Calculated properties

With DD-r²SCANH with spin-orbit coupling, we obtain for Ba2Zr7O16 (space group R-3) a calculated electronic band gap of 6.2 eV.
Calculations on Mg3Ag4Ga (space group R-3m) with DFT-r2SCAN yield a calculated electronic band gap of 0.0 eV.
Experiment gives BaO (Fm-3m) a band gap of 4.0 eV (rocksalt). Calculations on rock-salt BaO (space group Fm-3m) with G0W0 with spin-orbit coupling yield a calculated electronic band gap of 3.8 eV.
With DFT-HSE06, we obtain for Ba3SnO5 (space group I4/mcm) a calculated electronic band gap of 3.0 eV.
Calculations on YNbGe (space group P4/nmm) with r²SCAN+rVV10 yield a calculated electronic band gap of 0.0 eV.
Calculations on MgZnGe (space group P4/nmm) with DFT-r2SCAN yield a calculated electronic band gap of 0.0 eV.
With an optimally tuned hybrid with spin-orbit coupling, we obtain for Mg2Cd2Te3Se (space group P-4m2) a calculated electronic band gap of 2.5 eV.
Calculations on Zn7PbSi8Sb4As12 (space group P1) with G0W0 with spin-orbit coupling yield a calculated electronic band gap of 0.5 eV.
Calculations on Li2BeSiO4 (space group Pc) with evGW0 yield a calculated electronic band gap of 10.2 eV.
Calculations on MgPdF6 (space group R-3) with PBE0 yield a calculated electronic band gap of 5.1 eV.
With DFT-r2SCAN, we obtain for cubic antiperovskite Mg3AsN a calculated electronic band gap of 2.1 eV.
Calculations on orthorhombic PbZrO3 with DFT-HSE06 yield a calculated electronic band gap of 3.9 eV.